Calculated properties

| crystal | space group | method | intensity reflection coefficient at 450 nm [%] | intensity reflection coefficient at 550 nm [%] | intensity reflection coefficient at 633 nm [%] | intensity reflection coefficient at 650 nm [%] |
|---|---|---|---|---|---|---|
| BaPd4B | P6/mmm | r2SCAN meta-GGA | 48 | 49 | 45 | 46 |